IrNiKF$_6$ (space group No. 74) was studied in r²SCAN+U, where its per-atom electron population of the occupied K(3p) states equals 6.0, its normalized first moment of the occupied K 3p projected density of states about the VBM equals -13.17 eV, its per-atom electron population of the occupied Ni(3d) states equals 8.1, its normalized first moment of the occupied Ni 3d projected density of states about the VBM equals -3.09 eV, its per-atom electron population of the occupied Ir(5d) states equals 6.9 and its normalized first moment of the occupied Ir 5d projected density of states about the VBM equals -1.93 eV.

InPdNiSc (space group No. 216) was studied in r²SCAN, where its optical reflectivity R at 450 nm equals 40 %, its optical reflectivity R at 550 nm equals 47 %, its optical reflectivity R at 633 nm equals 50 % and its optical reflectivity R at 650 nm equals 52 %.

Within HSE06, Cd2RhO4 (space group Pbam) is found to have a computed min. direct gap of 1.11 eV.

Within r²SCAN, CuMg4O5 (space group C2/m) is found to have a B/G of 1.43, a compressional wave velocity of 8.50 km s⁻¹, a shear sound velocity of 5.12 km s⁻¹, an average speed of sound of 5.66 km s⁻¹, a Debye temperature θ$_D$ of 799 K and a theoretical minimum κ$_L$ of 2.3 W/m-K.

AuPd$_7$La$_4$ (space group No. 2) was studied in r²SCAN, where its ω$_p$ equals 2.22 eV, its square root of the mean-square Fermi velocity equals 3.01 ×10⁵ m/s, its product of resistivity and mean free path equals 33.1 ×10⁻¹⁶ Ω m², its minimum plasma frequency equals 1.80 eV, its maximum plasma frequency equals 2.57 eV and its ρ$_{0λ}$ along the best axis equals 25.1 ×10⁻¹⁶ Ω m².

Within r²SCAN, Ga$_6$Ti$_{10}$C (space group No. 162) is found to have a magnetization M of 0.00 μ_B/atom.

Pt$_3$YO$_6$ (space group No. 65) was studied in r²SCAN, where its nearest-neighbour bond length d(Pt–O) equals 1.99 Å and its nearest-neighbour bond length d(Y–O) equals 2.30 Å.

C$_{22}$H$_{26}$Cd$_2$N$_8$O$_{18}$ (space group No. 2) was studied in r²SCAN+rVV10, where its second-order elastic constant C$_{24}$ equals 0.5 GPa, its second-order elastic constant C$_{25}$ equals -5.1 GPa, its second-order elastic constant C$_{26}$ equals -10.1 GPa, its second-order elastic constant C$_{34}$ equals -2.5 GPa, its second-order elastic constant C$_{35}$ equals -4.4 GPa and its second-order elastic constant C$_{36}$ equals 2.2 GPa.

InV$_6$Ge (space group No. 200) was studied in r²SCAN, where its magnitude of the In quadrupole coupling constant equals 22.6 MHz, its highest ν$_{NQR}$(In) equals 3.77 MHz, its Ge-site V$_{zz}$ equals 1.55 ×10²¹ V/m², its Ge-site field-gradient asymmetry parameter equals 0.00, its magnitude of the Ge quadrupole coupling constant equals 7.33 MHz and its highest ν$_{NQR}$(Ge) equals 1.22 MHz.

AgPdY$_2$ (space group No. 123) was studied in r²SCAN (remark: metallic, and in good metals electrons carry most of the heat), where its κ$_{el}$ at 300 K from the Wiedemann–Franz relation equals 41 W/m-K, its B/G equals 3.03, its compressional wave velocity equals 4.07 km s⁻¹, its shear sound velocity equals 1.95 km s⁻¹, its average speed of sound equals 2.19 km s⁻¹, its Debye temperature θ$_D$ equals 230 K and its theoretical minimum κ$_L$ equals 0.55 W/m-K.

Within r²SCAN, PdRhSc$_2$ (space group No. 123) is found to have a computed band gap E$_g$ of 0.00 eV.

Ca$_5$NaO$_6$ (space group No. 12) was studied in r²SCAN, where its per-atom electron population of the occupied O(2p) states equals 5.3 and its centroid of the occupied O 2p PDOS (E$_F$ = 0) equals -0.91 eV.